DFT results

When InGaAl₂O₆ in Pm, #6 (m/n superlattice, m = 2, n = 2) is calculated with PBEsol, the theoretical energy band gap is 2.49 eV.